Formula & System & Method & Remark & Result \\
\hline
polar orthorhombic (Pca21) ZrO$_{2}$ with La on 6.25% of the cation sites and Nb on 6.25% of the cation sites & biaxially strained (-2%) (001) film, single Zr$_{28}$La$_{2}$Nb$_{2}$O$_{64}$ SQS, coherent polarization reversal by exchange of the polar and nonpolar spacer layers & GGA-PBEsol & not checked against measurements & transition-state energy for polarization switching, relative to the initial polar state 27.1 meV per formula unit; total energy change on polarization reversal with the dopant configuration frozen -2.8 meV per formula unit; half the switched polarization along c 58.0 μC cm⁻² \\
polar orthorhombic (Pca21) HfO2 with Al on 6.25% of the cation sites and Mo on 3.12% of the cation sites & stress-free, one quasi-random Hf29Al2MoO64 cell, uniform polarization reversal through the tetragonal structure & r2SCAN+rVV10 & not checked against measurements; the tetragonal structure is distorted & transition-state energy for polarization switching, relative to the initial polar state 45.8 meV per formula unit; total energy change on polarization reversal with the dopant configuration frozen 10.3 meV per formula unit; half the switched polarization along c 48.4 μC cm⁻² \\
wurtzite Al$_{0.75}$Sc$_{0.25}$N carrying Be on the cation sublattice at 2.08% site occupancy and O on the anion sublattice at 2.08% site occupancy & unstressed, one Al$_{35}$Sc$_{12}$BeN$_{47}$O SQS, uniform polarity inversion across the flat-layer hexagonal state & HSE06 on r2SCAN+rVV10 geometries & not checked against measurements & transition-state energy for polarization switching, relative to the initial polar state 119.3 meV per formula unit \\
wurtzite AlN alloyed with Ca and Hf at 16.7% and 16.7% of the cation sites, respectively & (0001) film, +3% biaxial strain, Al$_{32}$Ca$_{8}$Hf$_{8}$N$_{48}$ SQS cell, homogeneous polarization switching via the h-BN-like structure & r2SCAN meta-GGA & not checked against measurements & transition-state energy for polarization switching, relative to the initial polar state 160.6 meV per formula unit; total energy change on polarization reversal with the dopant configuration frozen -16.0 meV per formula unit; half the switched polarization along c 95.5 μC cm⁻² \\
Ce-doped polar orthorhombic HfO$_{2}$ (Pca2₁) with Ce on 6.25% of cation sites & (001) film, +3% biaxial strain, one Hf$_{30}$Ce$_{2}$O$_{64}$ SQS, lowest-barrier unconstrained switching path found, 32 f.u. & DFT-LDA & not checked against measurements; the path passes a structure below both polar states; its saddle is one of uniform reversal & transition-state energy for polarization switching, relative to the initial polar state 12.0 meV per formula unit \\
w-BeO:Mg with Mg at 8.33% of cation sites & zero stress, one Be$_{44}$Mg$_{4}$O$_{48}$ SQS supercell, best unconstrained minimum-energy path found for switching 48 f.u. & HSE06 on r2SCAN+rVV10 geometries & not checked against measurements & transition-state energy for polarization switching, relative to the initial polar state 40.9 meV per formula unit \\
wurtzite GaN alloyed with Mg and Ta at 8.33% and 4.17% of the cation sites, respectively & zero stress, one Ga$_{42}$Mg$_{4}$Ta$_{2}$N$_{48}$ SQS supercell, best unconstrained minimum-energy path found for switching 48 f.u. & HSE06 on r2SCAN+rVV10 geometries & not checked against measurements & transition-state energy for polarization switching, relative to the initial polar state 102.0 meV per formula unit \\
wurtzite AlN alloyed with Sr and Zr at 4.17% and 4.17% of the cation sites, respectively & zero stress, one Al$_{44}$Sr$_{2}$Zr$_{2}$N$_{48}$ SQS supercell, best unconstrained minimum-energy path found for switching 48 f.u. & r2SCAN meta-GGA & not checked against measurements & transition-state energy for polarization switching, relative to the initial polar state 74.0 meV per formula unit \\
La-doped ferroelectric HfO$_{2}$ (Pca21, 12.5% cation substitution, 3.12% of O sites vacant for charge compensation) with dopants filling adjacent (001) cation planes one after another & stress-free conditions, Hf$_{28}$La$_{4}$O$_{62}$ computational cell, concerted polarization reversal of the whole cell via the tetragonal state & HSE06 on r2SCAN+rVV10 geometries & not checked against measurements; the polar phase is strongly distorted; the tetragonal structure is no minimum here, so the path may pass by others & transition-state energy for polarization switching, relative to the initial polar state 99.6 meV per formula unit \\
Ti-doped polar orthorhombic Hf$_{0.25}$Zr$_{0.75}$O$_{2}$ (Pca2₁) with Ti on 3.12% of cation sites & zero stress, one Zr$_{24}$Hf$_{7}$TiO$_{64}$ SQS supercell, best unconstrained minimum-energy path found for switching 32 f.u. & r2SCAN meta-GGA & not checked against measurements; its saddle is one of uniform reversal & transition-state energy for polarization switching, relative to the initial polar state 42.2 meV per formula unit \\
polar orthorhombic (Pca21) ZrO$_{2}$ with N on 1.56% of the anion sites and F on 1.56% of the anion sites & σ = 0, Zr$_{32}$O$_{62}$NF cell, lowest unconstrained +P → −P path found for 32 f.u. & DFT-LDA & not checked against measurements; its saddle is one of uniform reversal & transition-state energy for polarization switching, relative to the initial polar state 36.1 meV per formula unit \\
Pca2₁ Hf$_{0.25}$Zr$_{0.75}$O$_{2}$ with 6.25% Ga on cation sites, compensated by vacancies on 1.56% of O sites & unstressed, a single quasi-random Zr$_{23}$Hf$_{7}$Ga$_{2}$O$_{63}$ supercell, uniform P reversal in which polar and spacer layers trade places & r2SCAN+rVV10 & not checked against measurements & transition-state energy for polarization switching, relative to the initial polar state 35.3 meV per formula unit; total energy change on polarization reversal with the dopant configuration frozen 22.8 meV per formula unit; half the switched polarization along c 43.9 μC cm⁻² \\
polar orthorhombic (Pca21) ZrO$_{2}$ with Al on 3.12% of the cation sites and V on 3.12% of the cation sites & stress-free, one Zr$_{30}$AlVO$_{64}$ SQS, homogeneous ferroelectric reversal, oxygen shifting across the cation planes via the Pbcm phase & r2SCAN+rVV10 & not checked against measurements & transition-state energy for polarization switching, relative to the initial polar state 125.1 meV per formula unit; total energy change on polarization reversal with the dopant configuration frozen -2.8 meV per formula unit; half the switched polarization along c 74.9 μC cm⁻² \\
wurtzite GaN alloyed with Li and Ti at 8.33% and 16.7% of the cation sites, respectively & zero stress, one Ga$_{36}$Ti$_{8}$Li$_{4}$N$_{48}$ SQS supercell, best unconstrained minimum-energy path found for switching 48 f.u. & DFT-LDA & not checked against measurements & transition-state energy for polarization switching, relative to the initial polar state 78.8 meV per formula unit \\
wurtzite GaN alloyed with Mg and Ge at 4.17% and 4.17% of the cation sites, respectively & zero stress, one Ga$_{44}$Mg$_{2}$Ge$_{2}$N$_{48}$ SQS supercell, best unconstrained minimum-energy path found for switching 48 f.u. & r2SCAN meta-GGA & not checked against measurements & transition-state energy for polarization switching, relative to the initial polar state 110.3 meV per formula unit \\
wurtzite GaN alloyed with Zn and Hf at 8.33% and 8.33% of the cation sites, respectively & (0001) film, 0% biaxial strain, Ga$_{40}$Zn$_{4}$Hf$_{4}$N$_{48}$ SQS cell, homogeneous polarization switching via the h-BN-like structure & r2SCAN+rVV10 & not checked against measurements & transition-state energy for polarization switching, relative to the initial polar state 451.3 meV per formula unit; total energy change on polarization reversal with the dopant configuration frozen 1.1 meV per formula unit; half the switched polarization along c 127.6 μC cm⁻² \\